DFT results

At the r2SCAN+rVV10 level, t-Hf0.5Zr0.5O2:Cd (P42/nmc) with 6.25% Cd on the cation sublattice and 3.12% charge-compensating V_O on the O sublattice (fully relaxed, single Hf15Zr15Cd2O62 SQS) (remark: the tetragonal cell is distorted, and is tetragonal only on average) shows a mean Born effective charge of Cd of 2.59 e, a mean Born effective charge of Hf of 5.23 e, a mean Born effective charge of Zr of 5.32 e and a mean Born effective charge of O of -2.64 e.

At the r2SCAN+rVV10 level, P21/c ZrO2 with 3.12% of the cations replaced by Cd, charge-balanced by O vacancies at 1.56% site concentration (fully relaxed, single Zr31CdO63 SQS) shows a mean Born effective charge of Cd of 2.47 e, a mean Born effective charge of Zr of 5.28 e and a mean Born effective charge of O of -2.64 e.